DFT results

Within r²SCAN, PtCu3Al3 in R3m is found to have a lattice constant a of 2.785 Å, a lattice constant c of 43.09 Å, a density of 8.031 g/cm³ and a mean distance to the nearest neighbour of 2.548 Å. Within PBEsol, LiF2H in R-3m is found to have a lattice constant a of 2.975 Å, a lattice constant c of 13.15 Å, a density of 2.269 g/cm³ and a mean distance to the nearest neighbour of 1.361 Å. In the lab, it shows a = 3.003, c = 13.186 Å (CsCl2I type) and a density of 2.22 g/cm³. Within HSE06+D3, C10H12N2O8S2 in P-1 (+2% (001) biaxial strain) is found to have a lattice constant a of 6.870 Å, a lattice constant b of 7.182 Å, a lattice constant c of 7.892 Å, a density of 1.639 g/cm³, a mean distance to the nearest neighbour of 1.180 Å and a shortest distance from H to its first shell of neighbours of 1.039 Å. Within r²SCAN, Ca4SnTe5 in I4/mmm is found to have a lattice constant a of 4.516 Å, a lattice constant c of 32.05 Å, a density of 4.660 g/cm³, a mean distance to the nearest neighbour of 3.193 Å, a shortest distance from Te to its first shell of neighbours of 3.193 Å and a longest distance from Te to its first shell of neighbours of 3.213 Å. Within HSE06, Al3GaSe6 in Cm (+1.5% (001) biaxial strain) is found to have a lattice constant a of 13.38 Å, a lattice constant b of 7.191 Å, a lattice constant c of 7.105 Å, a density of 3.616 g/cm³, a mean distance to the nearest neighbour of 2.377 Å and a shortest distance from Se to its first shell of neighbours of 2.344 Å. Within r²SCAN, In2Ga2P3As in Pm (+0.75% biaxial strain in the (001) plane) is found to have a lattice constant a of 7.058 Å, a lattice constant b of 4.078 Å, a lattice constant c of 7.032 Å, a density of 4.674 g/cm³, a mean distance to the nearest neighbour of 2.441 Å and a shortest distance from P to its first shell of neighbours of 2.372 Å. Cu5Ge in C2/m (-2.4% (100) biaxial strain) was studied in r²SCAN, where its lattice constant a equals 8.217 Å, its lattice constant b equals 3.604 Å, its lattice constant c equals 4.995 Å, its density equals 9.185 g/cm³, its mean distance to the nearest neighbour equals 2.471 Å and its shortest distance from Cu to its first shell of neighbours equals 2.458 Å. MgB2GeO6 in R-3 (at 4 GPa) was studied in HSE06, where its lattice constant a equals 4.544 Å, its lattice constant c equals 14.24 Å, its density equals 4.197 g/cm³, its mean distance to the nearest neighbour equals 1.494 Å, its shortest distance from O to its first shell of neighbours equals 1.371 Å and its longest distance from O to its first shell of neighbours equals 1.371 Å.